formula; method; remark; result
GaGeSbSe glass (atomic ratio Ga:Ge:Sb:Se = 8:18:16:58); r²SCAN with HSE06's shift; "a learned potential made the glass; this method failed a lab check: Tauc gap, between like materials"; calculated E_Tauc 1.45 eV
Sn–In–Zn–O glass (26.5 at.% Sn, 5.7 at.% In, 3.2 at.% Zn and 64.7 at.% O); r²SCAN with HSE06's shift; a learned potential made the glass; "calculated E_Tauc 2.15 eV; refractive index at 633 nm 2.096"
amorphous Si68B21Sr11 oxide; r²SCAN with HSE06's shift; a learned potential made the glass; "calculated E_Tauc 7.18 eV; refractive index at 633 nm 1.522"
Zr–Si–Ti–O glass (19.3 at.% Zr, 7.7 at.% Si, 6.3 at.% Ti and 66.7 at.% O); r²SCAN with HSE06's shift; a learned potential made the glass; "calculated E_Tauc 4.56 eV; refractive index at 633 nm 2.056"